transition-state theory on ωB97M-V//r2SCAN+rVV10 predicts that the etch step (*Si)3SiF + HCl(g) → (*Si)2SiClF + *SiH (HCl breaking the Si-Si back bond) on Si(111), with one H on each top Si atom (1.15 nm² cell) (remark: r2SCAN+rVV10 missed its lab check on barriers) has a log10 of the reaction rate per free site (s⁻¹) from the gas at 1 Torr and 25 °C of -26.9, a log10 of the reaction rate per free site (s⁻¹) from the gas at 1 Torr and 250 °C of -14.1, a log10 of the reaction rate per free site (s⁻¹) from the gas at 1 Torr and 600 °C of -7.1, a log10 of the rate constant (s⁻¹) from the adsorbed state at 25 °C of -20.7 and a log10 of the rate constant (s⁻¹) from the adsorbed state at 250 °C of -6.7.